Simulation summary

PdAuCu3 (space group C2/c), +4.5% shear strain between [010] and [100] by EAM (force field) => elastic strain energy 3.703 meV/atom, shear stress 1.960 GPa
CaAuSb (space group P63mc), +1.6% biaxial strain in the (10-10) plane by PET-OMat-S (machine-learned potential) => elastic strain energy 2.740 meV/atom, mean biaxial stress (tension positive) 1.081 GPa
PdHF6 (space group C2/m), +0.75% biaxial strain in the (001) plane by rev-vdW-DF2 => elastic strain energy -0.381 meV/atom, mean biaxial stress (tension positive) 0.275 GPa
GdHgGa (space group P63/mmc), +2% uniaxial strain along [1-100] by PET-OMat-S (machine-learned potential) => elastic strain energy 2.311 meV/atom, stress along the uniaxial loading direction (positive for tension) 1.526 GPa
rutile VO2, +3% shear strain between [001] and [100] by SevenNet-l3i5 (machine-learned potential) => elastic strain energy 2.361 meV/atom, shear stress 2.440 GPa
ordered In0.6Al0.4P (space group C2/m), +2.4% biaxial strain in the (001) plane, other dimensions held by PET-OMat-S (machine-learned potential) => elastic strain energy 11.99 meV/atom, mean biaxial stress (tension positive) 3.887 GPa
Ba3Au2Zn2P4 (space group P-3m1), -3% biaxial strain in the (0001) plane by DFT-PBEsol (remark: doubtful) => elastic strain energy 16.58 meV/atom
Ag3Cu3Pt (space group Cmcm), -0.5% biaxial strain in the (100) plane by EAM (force field) => elastic strain energy 0.242 meV/atom, mean biaxial stress (tension positive) -0.555 GPa
ordered Hf0.5Ti0.5O2 (space group P-421m), -0.8% biaxial strain in the (001) plane by MS2 => elastic strain energy 1.940 meV/atom, mean biaxial stress (tension positive) -3.257 GPa
TiAu4 (space group I4/m), +2% biaxial strain in the (001) plane by optPBE-vdW => elastic strain energy 2.563 meV/atom, mean biaxial stress (tension positive) 1.183 GPa
NaLaIn2I6 (space group R3), -4.5% uniaxial strain along [0001] by PET-OMat-S (machine-learned potential) => elastic strain energy 2.356 meV/atom, stress along the uniaxial loading direction (positive for tension) -0.352 GPa
SrHOF (space group P63mc), +1.5% shear strain between [1-100] and [11-20] by DFT-r2SCAN => elastic strain energy 0.183 meV/atom, shear stress 0.300 GPa
InGaB2As4 (space group P1), +1.5% biaxial strain in the (001) plane by DFT-PBEsol => elastic strain energy 3.810 meV/atom, mean biaxial stress (tension positive) 2.131 GPa
Rb2HgF6 (space group Fm-3m), -0.8% uniaxial strain along [001] by DFT-PBEsol => elastic strain energy -0.060 meV/atom, stress along the uniaxial loading direction (positive for tension) 0.095 GPa
Ni2AgS4 (space group P2/m), -0.8% biaxial strain in the (001) plane by PET-OMat-S (machine-learned potential) => elastic strain energy 0.938 meV/atom, mean biaxial stress (tension positive) -1.028 GPa
Mn3WO6 (space group R-3), -1% uniaxial strain along [11-20] by PET-OMat-S (machine-learned potential) (remark: not the ground state) => elastic strain energy 0.471 meV/atom, stress along the uniaxial loading direction (positive for tension) -1.208 GPa
AgF, sheet, +1% biaxial strain in its plane by SevenNet-l3i5 (machine-learned potential) => elastic strain energy 1.681 meV/atom, mean in-plane stress (σxx + σyy)/2 (negative in compression) 0.898 N/m
corundum-type Mg4Ta2O9, +2% biaxial strain in the (11-20) plane, other dimensions held by DFT-PBEsol => elastic strain energy 8.755 meV/atom, mean biaxial stress (tension positive) 6.654 GPa
PbMgSe2 (space group Pmmn), +3% shear strain between [010] and [100] by r2SCAN+rVV10 => elastic strain energy 3.393 meV/atom, shear stress 1.257 GPa
LaSc3Co4Ge2Si2 (space group I4mm), -3% biaxial strain in the (001) plane by SevenNet-0 (machine-learned potential) => elastic strain energy 11.66 meV/atom, mean biaxial stress (tension positive) -3.669 GPa
L12 TiPd3 (space group Pm-3m), -3.6% uniaxial strain along [111], other dimensions held by MACE-MPA-0 (machine-learned potential) => elastic strain energy 23.62 meV/atom, stress along the uniaxial loading direction (positive for tension) -14.61 GPa
TaTiNb4Ge4 (space group P4/m), +2.25% biaxial strain in the (110) plane, other dimensions held by PET-MAD-S 1.6 (machine-learned potential) => elastic strain energy 17.75 meV/atom, mean biaxial stress (tension positive) 7.325 GPa
MgCd2Zn2O5 (space group P1), -2% biaxial strain in the (001) plane by DFT-r2SCAN => elastic strain energy 3.048 meV/atom, mean biaxial stress (tension positive) -1.775 GPa
RhNiCu3Al5 (space group P4mm), -1% biaxial strain in the (100) plane by SevenNet-0 (machine-learned potential) => elastic strain energy 0.631 meV/atom, mean biaxial stress (tension positive) -0.783 GPa